Calculated properties

RbCdUBr6 (P-31c) / r2SCAN+U / valence band edge splitting ΔE$_{v}$ between spin channels 2.40 eV / opposite-spin CBM relative to the overall CBM 0.08 eV